Within a calculation of effective masses (r2SCAN on HSE06's structure, without spin-orbit coupling), O3-NaO$_{2}$Sc is found to have a m$_{h}$* along the lightest direction of 1.28 mₑ, a hole effective mass in the heaviest direction of 8.55 mₑ, a splitting between the top two valence bands at the VBM of 0.00 eV, a minimum energy separation to the next conduction band for states near the CBM of 1.90 eV and a smallest energy separation to the next band among states near the valence band maximum of 0.00 eV. LaCo2Ge2 [I4/mmm] was studied in DFT-r2SCAN, where its ΔH$_{f}$ equals -0.54 eV atom⁻¹. Within r2SCAN+rVV10, HfS$_{5}$SeSn$_{2}$ [No. 156] is found to have a net magnetic moment μ of 0.00 μB per atom. Within DFT-r2SCAN, CO$_{6}$SSr$_{2}$ [No. 6] is found to have a theoretical E$_{g}$ (direct) of 5.52 eV. Within r2SCAN+rVV10, Ge$_{2}$Se$_{3}$Zn [No. 160] is found to have a minimum directional electron effective mass of 0.25 mₑ, an electron effective mass in the heaviest direction of 0.28 mₑ, an electron density-of-states effective mass of 1.03 mₑ, a CB to CB+1 separation ΔE at the CBM k-point of 1.54 eV, a minimum energy separation to the next conduction band for states near the CBM of 0.91 eV and an abs(E$_{c}$↑ − E$_{c}$↓) of 0.00 eV. Within r2SCAN, averaged at 300 K, HfN$_{2}$Sr [No. 129] is found to have a mean hole effective mass m$_{h}$* of 0.70 mₑ. Within DFT-r2SCAN, Co$_{2}$LiP$_{2}$ [No. 139] is found to have a solar-weighted absorptance of a planar surface of 46 %, a negative of the ratio of the real to the imaginary part of the permittivity at 633 nm of 0.32 and a R(633 nm) of 61 %. 2M-tungsten disulphide was studied in r2SCAN+rVV10, where its net magnetic moment μ equals 0.00 μB per atom. Within r2SCAN+rVV10, BiSb2 [P-3m1] is found to have a cell volume per atom of 32.4 Å³/atom. Within r2SCAN+rVV10, Na2VO2N [Cmc21] is found to have a ΔH$_{f}$ of -1.89 eV atom⁻¹. Ge$_{2}$NiV$_{5}$ [No. 140] was studied in DFT-r2SCAN, where its mass density equals 7.13 g/cm^3, its formation energy ΔE$_{cp}$ relative to the most competing phases equals 24 meV per atom, its cohesive energy (E$_{coh}$) equals 4.82 eV atom⁻¹ and its DOS(E$_{F}$) equals 0.59 per eV per atom. Within DFT-r2SCAN, ZrNiPt2 [Cmcm] is found to have a ΔH$_{f}$ of -0.92 eV atom⁻¹.